DFT results

pristine RuAl (110) facet, surface Ru atom (bonded to H, 6 Al and 4 Ru, and to 2 Si of the adsorbate; 0.2 Å above the adsorbate-free surface's top heavy atom) beside reacted trisilylamine (split into H4NSi3 (on Al and Ru) and 5 × H (on Ru)), surface coverage 1.00 nm⁻²
functional: PBEsol ΔSCF on r²SCAN+rVV10 geometries
remark: its lab check passed, but had no case like this; other products may be lower
core-level Ru 3d5/2 binding-energy shift (relative to the substrate's own line): 0.48 eV